Simulation summary

beta-Ga2O3 (C2/m), S on O's site next to a vacancy of Ga, charge 0, spin 1/2, on the Ga site with 4 O at a mean 1.84 Å and the O site with 3 Ga at a mean 1.87 Å, about C1 symmetry by PBEsol on HSE06 geometries (remark: a lower, rearranged state exists) => integrated spin density summed over all Ga sites 0.05 electrons, integrated spin density summed over all O sites 0.45 electrons, integrated spin density summed over all S sites 0.50 electrons
wurtzite gallium nitride, Mo at an interstitial site (Moᵢ), q = +3, S = 3/2, approximate Cs symmetry by DD-PBE0 on HSE06 geometries => integrated spin density summed over all Ga sites 0.20 electrons, integrated spin density summed over all Mo sites 2.08 electrons, integrated spin density summed over all N sites 0.72 electrons